With RPA on RPBE's orbitals, for r2SCAN+rVV10's lowest face, we obtain for D022 niobium trialuminide (space group I4/mmm) a surface energy by the RPA of 1.92 J/m².